[HSE06-D3(BJ)//r2SCAN+rVV10] a-HfO2 with a surface OH coverage of 6.7 per nm², HfCl4 adsorbed on a full inhibitor layer of hexafluoroacetylacetone (enol) (bound by Hhfac + OH* → C5HO2F6* + H2O; 2.5 per nm²), less one molecule per cell,, cell footprint 1.19 nm² (remark: not checked against measurements; includes a rearrangement of the surface; one patch of a glass that a learned potential made; the reference layer relaxed to a lower form): molecular adsorption energy (negative if bound) = -1.64 eV